First-principles data

| Crystal | System | Method | Remark | Shift of the vacuum level by the adsorbate (relative to the adsorbate-free surface) [eV] |
|---|---|---|---|---|
| β-Si3N4(0001) slab terminated by 6.0 NH2 and 6.0 NH per square nanometer of surface | adsorbed product of the step N-H* + HfCl4 → N-HfCl3* + HCl, coverage 0.67 per nm² | r²SCAN on r²SCAN+rVV10 geometries | the product may have lower forms | 1.67 |
| hydroxylated (0001) surface of α-Al2O3 with a bridging OH density of 15.3 nm⁻² | adsorbed product of the step O-H* + MoOCl4 → O-MoOCl3* + HCl, coverage 0.73 per nm² | r²SCAN on r²SCAN+rVV10 geometries | the product may have lower forms | 1.75 |
| amorphous HfO2 surface with OH at an areal density of 6.7 nm⁻² | intact adsorbed Zr(NMe2)4, coverage 0.84 per nm² | r²SCAN on r²SCAN+rVV10 geometries | one small patch, and a learned potential made the glass; at best metastable, as a reacted form is lower; a bond of the surface opens | -0.22 |
| amorphous SiO2 with 4.1 OH per nm² | reacted trimethyl(pyrrolidino)silane (turned into C7H18NSi (with H from the slab, with no bond to the surface)), coverage 0.69 per nm² | r²SCAN on r²SCAN+rVV10 geometries | one small patch, and a learned potential made the glass; the surface is metastable, as it has a lower form; other products may be lower | -0.94 |
| unpassivated silicon (100) in the p(2×2) tilted-dimer structure | reacted H2S (split into SH (on Si) and H (on Si)), coverage 0.85 per nm² | r²SCAN on r²SCAN+rVV10 geometries | other products may be lower | 0.06 |
| clean surface of InGaZnO4 in the amorphous phase | intact adsorbed HF, coverage 0.86 per nm² | r²SCAN on r²SCAN+rVV10 geometries | one small patch, and a learned potential made the glass; at best metastable, as a reacted form is lower | 0.15 |